{"formula": "Al₅W", "sg": "P6₃22", "case": "Al excess of 0.2 at.%", "xc": "PBEsol + dilute-defect thermodynamics", "remark": "the same calculation in r2SCAN missed its lab check on diffusion in compounds; a lower path may exist; may depend on the cell's size", "c-axis effective activation energy for diffusion mediated by W interstitials at 300 °C, E_f + E_m [eV]": 8.16}